{"compound": "O at a subsurface interstitial site of the Ni/Si-terminated NiSi(010) surface", "system": "axes b < a < c, weakest-bound atom of a 10.4 O atoms/nm² adlayer (6 per cell), rest left on the surface, most stable site 2.15–4.3 Å below the surface", "method": "rev-vdW-DF2", "remark": "this method missed its lab check on pure metals", "energy relative to adsorbed O [eV]": 3.05}